1. Al11Ba3 (#71): r2SCAN mean atomic volume 24 Å^3/atom
2. ZnFe2 (#164): r2SCAN mean atomic volume 12 Å^3/atom
3. CrKBr2F (#123): r²SCAN+U+rVV10 mean atomic volume 23 Å^3/atom
4. GaIn5I6 (#12): r²SCAN+rVV10 mean atomic volume 40 Å^3/atom
5. Ga7Cu5Mg (#44): r2SCAN mean atomic volume 15 Å^3/atom
6. TiMg14Y (#6): r2SCAN mean atomic volume 23 Å^3/atom
7. Co4DyBaO7 (#36): r²SCAN+U mean atomic volume 14 Å^3/atom
8. Bi2ZnSrK2 (#26): r²SCAN+rVV10 mean atomic volume 33 Å^3/atom